compound & space group & functional & result \\
\hline
trigonal CaCs₃F₉Hg₂ & P3̄m1 & r²SCAN with spin–orbit coupling & valence spin splitting 0.00 meV; valence spin splitting coefficient α 0.00 eV Å; conduction spin splitting 0.00 meV; conduction spin splitting coefficient α 0.00 eV Å \\
triclinic C₁₆H₁₆ClN₃O₄ & P1̄ & r²SCAN+rVV10 & nearest neighbours (C–H) 1.08 Å; nearest neighbours (C–O) 1.21 Å; nearest neighbours (N–N) 1.30 Å; nearest neighbours (C–N) 1.35 Å; nearest neighbours (C–C) 1.38 Å; nearest neighbours (C–Cl) 1.81 Å \\
rhombohedral MgO₆PbTl₂ & R3 & r2SCAN meta-GGA & distance to the next valence band 0.00 eV \\
monoclinic CuInSr & C2/m & r2SCAN meta-GGA & wavelength (dip in reflectance) 450 nm; reflectance (dip in reflectance) 45 % \\
orthorhombic C₂H₉GeNO & Pnma & r²SCAN+rVV10 & electrons per atom (filled shells, Ge 4p) 2.1; band centre from the valence band top (filled shells, Ge 4p) -3.98 eV; electrons per atom (filled shells, C 2p) 3.1; band centre from the valence band top (filled shells, C 2p) -5.58 eV; electrons per atom (filled shells, O 2p) 4.6; band centre from the valence band top (filled shells, O 2p) -3.82 eV \\
rhombohedral As₃La₈STe₄ & R3̄m & r²SCAN+rVV10 & absorption of a small sphere in water (400 to 700 nm) 8.7 μm²/μm³; absorption of a small sphere in water (700 to 1350 nm) 20 μm²/μm³ \\
BaMg2Zn & Cmcm & r2SCAN meta-GGA & interband ε2 (3 eV) 6.3; interband ε2 (5 eV) 2.6 \\
orthorhombic BeF₄Tl₂ & Pnma & r2SCAN meta-GGA & elastic constant (C11) 50.5 GPa; elastic constant (C12) 32.1 GPa; elastic constant (C13) 30.9 GPa; elastic constant (C22) 53.4 GPa; elastic constant (C23) 24.7 GPa; elastic constant (C33) 32.4 GPa \\